Computed values

Crystal; Symmetry; Method; Result; expt.
monoclinic CuTiTaO5; #12; r²SCAN; net magnetic moment 0.00 μB per atom; -
FeGaCrO4; P4122; r²SCAN+U; "density 5.50 g/cm³; energy above competing phases 3 meV/atom"; -
cubic Ni4O3; #221; r²SCAN; formation energy -0.83 eV per atom; -
rhombohedral Zn (zinc); #166; r²SCAN+rVV10; "shear modulus 44 GPa; Young's modulus 112 GPa"; "Zn (P63/mmc): shear modulus = 38 GPa; Zn (hexagonal, P63/mmc): Young's modulus = 100 GPa (293 K)"